Simulation summary

gaseous NbF4(OtBu), name: (tert-butoxo)tetrafluoroniobium by binary-encounter-Bethe (BEB) theory on G0W0 levels//ωB97X-D3(BJ) (remark: not checked against measurements) -> total electron ionization (EI) cross-section maximum 20.6 Å², energy of the electron-impact ionisation cross-section maximum 95 eV
TiSi2 (titanium disilicide) (space group Cmcm, No. 63), argon at an interstitial site, most stable site, Ar taken from Ar gas by r2SCAN+rVV10 on rescaled r2SCAN geometries (remark: not checked against measurements; the lowest interstitial has a host atom off its site, which may take a high barrier to reach; the small cell strains the interstitial, raising its energy) -> dissolution energy neglecting zero-point vibrations 10.72 eV, heat of solution with the ZPE correction calculated in r2SCAN 10.77 eV
free-standing ZrO2 slab (parent phase: polar orthorhombic Pca21, orientation: (001), cation layers: 6), polar axis c, with 3 H2O taken up on each face per 27 Å² cell, faces named by its polarization as cut by HSE06 on r2SCAN+rVV10 geometries (remark: the same calculation in r2SCAN+rVV10 missed its lab check; the film left that phase as it relaxed, and what it became depends on the search; rough, as the bare film leaves this phase) -> adsorption energy per H2O relative to the bare film (negative if favorable) -0.949 eV
V_O+NH defect near the interface of orthorhombic-phase Hf0.5Zr0.5O2(100) on amorphous Al2O3, 0.7 Å into the amorphous Al2O3 from interface 1 by HISS (remark: one site in one model; shallow levels aren't counted) -> preferred charge state with EF at the top of the valence band of orthorhombic Hf0.5Zr0.5O2 2 e, thermodynamically stable charge state at EF = E_CBM of orthorhombic Hf0.5Zr0.5O2 0.00 e
cubic zinc-blende AlN with 4.17% of the cations substituted by Li and 8.33% by Hf, stress-free, one quasi-random Al42Hf4Li2N48 cell by DFT-r2SCAN (remark: the same calculation in HSE06 missed its lab check) -> computed band gap (counting any defect levels) 1.95 eV
HfZrO4 (space group Pc), C on O's site next to F on O's site, polar orthorhombic phase, Hf and Zr in alternate (001) planes, charge -2, spin 1/2, on the O site with 1 Hf and 2 Zr at a mean 2.11 Å and the O site with 2 Hf and 2 Zr at a mean 2.19 Å, about C1 symmetry, nucleus: Hf with 7 O at 2.05 to 2.26 Å, 3.23 Å from the atom with the most spin by PBEsol on HSE06 geometries -> N↑ − N↓ in the atom's Voronoi cell 0.083 electrons
amorphous In-Ga oxide (In:Ga = 1:5), O atom (bonded to 2 In and 2 Ga; 3.05 Å from the defect) at an O vacancy holding one H (charge +1; as H on metal; the missing O was bonded to 1 In and 2 Ga; nearest metals Ga at 1.7 Å, In at 2.1 Å, Ga at 2.3 Å, Ga at 3.2 Å and Ga at 3.4 Å) by DFT-r2SCAN (remark: not checked against measurements; a learned potential made the glass; without the cell's charged background, about 0.2 eV higher per unit of positive charge; with the core hole its sign may differ) -> initial-state ΔBE(O 1s) vs. the O mean in the defect-free film -0.13 eV, initial-state O 1s core-level binding energy shift relative to the same atom in the defect-free structure 0.15 eV
adsorbed cyclo-C(CH3)CH2CH2CH2CH on the (100) surface of iridium by detailed balance with unit sticking on r2SCAN+rVV10//rev-vdW-DF2 (remark: the same calculation in rev-vdW-DF2 missed its lab check on binding energies) -> base-10 logarithm of the desorption rate constant in s⁻¹ at 200 °C -4.5, base-10 logarithm of the desorption rate constant in s⁻¹ at 300 °C -0.5, base-10 logarithm of the desorption rate constant in s⁻¹ at 400 °C 2.2